First-principles data

formula  symmetry  case  method  remark  result
vanadium manganese silicide V5MnSi2  P-4m2  -  DFT (LDA)  doubtful: the average over energy may be far from the value at the Fermi level itself, and can even change the other way  mean density of states in a window of roughly ±0.4 eV centred on EF 0.894 states/eV per atom
CaYPd6 intermetallic  P4/mmm  substitutional lanthanum on the calcium site, 1 in 4  mBEEF  -  mean density of states in a window of roughly ±0.4 eV centred on EF 0.671 states/eV per atom
Ti5Ru8Al3 intermetallic  P2/m  neutral ruthenium antisite on the titanium site (next to 1 Al, 8 Ru and 5 Ti), 32-atom cell  SG4  -  mean density of states in a window of roughly ±0.4 eV centred on EF 0.539 states/eV per atom
magnesium nickel phosphide MgNi4P2  P42/mnm  neutral nickel antisite on the magnesium site, 28-atom cell  HISS  -  mean density of states in a window of roughly ±0.4 eV centred on EF 0.357 states/eV per atom
Ba8Pt3S  R-3m  Sr substituting for Ba (next to 2 Pt and 1 S), 3.12% Sr  DFT (PBEsol)  -  mean density of states in a window of roughly ±0.4 eV centred on EF 0.722 states/eV per atom
Rh5Co7 intermetallic  P3m1  substitutional silver on the rhodium site (site 4 of 5), 6.67% Ag  DFT (PBEsol)  -  mean density of states in a window of roughly ±0.4 eV centred on EF 1.207 states/eV per atom; spin polarization near the Fermi level -14.54 %; cell spin magnetic moment 42.34 μB; highest spin moment of any atom 1.912 μB
MgYAl intermetallic  P31m  substitutional germanium on the aluminum site (next to 3 Mg and 6 Y), 1 in 9  DFT (r2SCAN)  -  mean density of states in a window of roughly ±0.4 eV centred on EF 0.389 states/eV per atom
NbNi2Zn3  P4/mmm  -  DFT (r2SCAN)  -  mean density of states in a window of roughly ±0.4 eV centred on EF 0.513 states/eV per atom
quadruple perovskite Mn4Cu3EuO12  -  -  DFT (r2SCAN)  not the ground state; doubtful: the run may have ended in a false, metastable or unconverged electronic or spin state  mean density of states in a window of roughly ±0.4 eV centred on EF 0.352 states/eV per atom; spin polarization near the Fermi level 78.25 %
Au (gold)  Im-3m  substitutional nickel dopant, 1.85% Ni  r²SCAN-L  -  mean density of states in a window of roughly ±0.4 eV centred on EF 0.323 states/eV per atom
zirconium iron nitride Zr3FeN  Cmcm  substitutional gallium on the iron site, 1 in 6  hybrid DFT (HSE06)  -  mean density of states in a window of roughly ±0.4 eV centred on EF 0.441 states/eV per atom
Hf5TiN5  C2/m  -  DFT (r2SCAN)  -  mean density of states in a window of roughly ±0.4 eV centred on EF 0.384 states/eV per atom